DD-RSH-CAM run on RhTe6I3 in R-3c, I vacancy finished: charge-state transition level (0/+1) referenced to the VBM = 1.03 eV, charge-state transition level (0/+1) under the CBM = 0.43 eV, charge-state transition level (−1/0) referenced to the VBM = 1.11 eV, charge-state transition level (−1/0) under the CBM = 0.36 eV
r2SCAN with HSE06 band edges run on AgInS2 (silver indium sulfide) in R-3m, indium on the sulfur site (remark: further charges may be stable) finished: charge-state transition level (+2/+3) referenced to the VBM = 0.82 eV, charge-state transition level (+2/+3) under the CBM = 0.09 eV, charge-state transition level (+1/+2) referenced to the VBM = 0.87 eV, charge-state transition level (+1/+2) under the CBM = 0.04 eV, charge-state transition level (0/+1) referenced to the VBM = 0.90 eV, charge-state transition level (0/+1) under the CBM = 0.01 eV
r2SCAN+rVV10 with HSE06 band edges run on Cd2ZnSe2S in Cmc2_1, cadmium-site vacancy (remark: further charges may be stable) finished: charge-state transition level (0/+2) referenced to the VBM = 0.44 eV, charge-state transition level (0/+2) under the CBM = 1.59 eV, charge-state transition level (−2/−1) referenced to the VBM = 0.99 eV, charge-state transition level (−2/−1) under the CBM = 1.03 eV
HSE06 run on GaN (gallium nitride), migration of the iron interstitial, +1 charge state, unpaired electrons: 3 (remark: In earlier runs, with structures that HSE06 relaxed itself, its barrier was 0.96 eV, so r2SCAN's may not suit this or the later methods; this method missed its lab check) finished: E_mig (within the (0 0 1) plane) = 0.80 eV
r2SCAN run on L21 Co2VGa, neutral cobalt-site vacancy, Co-rich limit finished: defect formation energy without geometry optimisation = 1.69 eV, change in total magnetization = -3 μ_B
r2SCAN run on ordered W0.75Mo0.25(1 1 0) surface in Fm-3m, top layer W3Mo, then W3Mo finished: work function φ = 4.79 eV
r2SCAN with HSE06 band edges run on LiSbF6 (lithium hexafluoroantimonate) in R-3, lithium-site vacancy (remark: further charges may be stable) finished: number of singly occupied orbitals in the 0 charge state = 1, number of singly occupied orbitals in the -1 charge state = 0.00
r2SCAN run on rutile germanium dioxide in P4_2/mnm, gallium substitutional on germanium adjacent to a gallium substitutional on germanium finished: relative energy of the most stable configuration found at 4.41 Å separation (q = -2, closest pair set to zero) = -0.15 eV
r2SCAN+rVV10 with HSE06 band edges run on MoSeS (molybdenum sulfide selenide) in P-3m1, fluorine substitutional on sulfur finished: charge-state transition level (0/+1) referenced to the VBM = 0.53 eV, charge-state transition level (0/+1) under the CBM = 0.77 eV
r2SCAN run on Ca5MgIn4(1 1 0) surface in P4/mmm, top layer Ca5MgIn4, then Ca5MgIn4 finished: E_surf = 0.68 J m⁻²
r2SCAN with HSE06 band edges run on majindeite (Mg2Mo3O8), hydrogen interstitial defect, optimal growth conditions for forming the defect (remark: further charges may be stable) finished: E_f(q = +1, EF = E_VBM) = -0.89 eV
HSE06 run on ZnO2 (zinc peroxide) in Pa-3, (2 1 0) face, top layer a half-occupied layer of O, then a half-occupied layer of Zn, a half-occupied layer of O, a half-occupied layer of O, a half-occupied layer of Zn, a half-occupied layer of O and O, from the bulk band edges finished: electron affinity (EA) = 1.99 eV
HSE06 run on InP (indium phosphide), diffusion of phosphorus-site sulfur via phosphorus vacancies, +2 charge state (remark: The guest and the vacancy have formal charges of one sign, so they may repel, and be kept together only by the definition; this method missed its lab check) finished: energy barrier for migration in three dimensions = 2.39 eV
r2SCAN with HSE06 band edges run on CaGa2S4 in Fddd, S on Ga's site, site 32h at 0.12 0.26 0.75 finished: charge-state transition level (+1/+2) referenced to the VBM = 0.49 eV, charge-state transition level (+1/+2) under the CBM = 3.46 eV, charge-state transition level (−1/0) referenced to the VBM = 1.97 eV, charge-state transition level (−1/0) under the CBM = 1.99 eV, charge-state transition level (−2/−1) referenced to the VBM = 2.45 eV, charge-state transition level (−2/−1) under the CBM = 1.50 eV
r2SCAN run on Au4Ga3(1 1 0) surface in I4/mmm, top layer Au4Ga3, then Au4Ga3 finished: work function φ = 4.67 eV
DD-RSH-CAM run on ordered InAs0.25P0.75 in Amm2, phosphorus-site vacancy, 4d position, fractional coordinates 0, 0.25, 0.62 finished: charge-state transition level (+1/+3) referenced to the VBM = 0.05 eV, charge-state transition level (+1/+3) under the CBM = 1.09 eV, charge-state transition level (−1/+1) referenced to the VBM = 0.93 eV, charge-state transition level (−1/+1) under the CBM = 0.21 eV
HSE06 run on sapphire (alumina), nitrogen substitutional on oxygen adjacent to a zinc substitutional on aluminum (remark: N_O–Zn_Al(+4) may not be converged; shallow levels aren't counted) finished: highest stable charge state = 4 e
HSE06 run on ZrxHf1−xO2 (x = 0.25) in P2_1/c, random substitutional alloy finished: computed VBM–CBM gap = 5.49 eV
HSE06 run on Ca2CrNbO6(1 0 -1) surface in P2_1/c, top layer 2 O, then O, from the bulk band edges finished: valence band maximum below the vacuum level = 6.34 eV
r2SCAN+rVV10 with HSE06 band edges run on orthorhombic silicon disulfide, titanium substitutional on silicon finished: spectral width of the emission at room temperature (h⁺ capture, initial q = -1) = 0.35 eV
r2SCAN with HSE06 band edges run on Li3Zn2SbO6 in C2/m, Zn on Sb's site, in the growth that favours it most (remark: further charges may be stable) finished: E_f(q = -2, EF = E_VBM) = 6.55 eV, E_f(q = -3, EF = E_VBM) = 8.76 eV
DD-RSH-CAM run on C4H2Cl2N4O2 in C2/c, H vacancy, site 8f at 0.1 0.07 0.01 finished: charge-state transition level (0/+1) referenced to the VBM = 2.64 eV, charge-state transition level (0/+1) under the CBM = 2.59 eV, charge-state transition level (−1/0) referenced to the VBM = 3.33 eV, charge-state transition level (−1/0) under the CBM = 1.90 eV
r2SCAN+rVV10 run on SrZnAsI in R-3m finished: computed monolayer band gap = 0.78 eV, computed monolayer band gap with spin-orbit coupling = 0.67 eV
r2SCAN run on V7Ge(1 1 1) surface in Pm-3, top layer a half-occupied layer of V, then 3 V finished: work function φ = 3.76 eV